DFT results

zinc-blende GaAs, (V_As–B_Ga) defect complex, charge +3, atom: Ga with 3 As at 2.39 Å, 3.0 Å from the defect / r2SCAN ΔSCF (remark: such values missed their lab check, which had only other elements; one k-point can split like atoms by about 0.3 eV) / initial-state part of the Ga 2p shift (relative to the perfect crystal): 1.19 eV
Al0.25Ga0.75N with Si3N4 films on its polar faces, Ga atom (bonded to 3 N at 2.01 to 2.03 Å; 1.8 Å from the defect's centre; 5.8 Å into the Al0.25Ga0.75N from the interface at the metal face (0001) of Al0.25Ga0.75N) at an N vacancy (charge 0; spin moment 1 μB; 5.8 Å into the Al0.25Ga0.75N from the interface at the N face (000-1) of Al0.25Ga0.75N) in a stack / PBEsol ΔSCF on HSE06 geometries (remark: atoms' shifts narrowly missed their lab check; one small model of the interface) / initial-state part of the Ga 2p shift (relative to the same atom without the defect): -0.08 eV / final-state (screening) part of the Ga 2p shift (relative to the same atom without the defect): -0.59 eV
GaSb-I, (V_Sb–Si_Sb) defect complex, charge 0, atom: Ga with 1 Si at 2.39 Å and 2 Sb at 2.64 Å, 2.4 Å from the defect / r2SCAN ΔSCF (remark: such values missed their lab check, which had only other elements; one k-point can split like atoms by about 0.3 eV) / initial-state part of the Ga 2p shift (relative to the perfect crystal): 0.26 eV
zinc-blende GaP, (V_P–V_Ga) defect complex, charge 0, atom: Ga with 3 P at 2.29 to 2.31 Å, 2.9 Å from the defect / r2SCAN ΔSCF (remark: such values missed their lab check, which had only other elements; one k-point can split like atoms by about 0.3 eV) / initial-state part of the Ga 2p shift (relative to the perfect crystal): 0.78 eV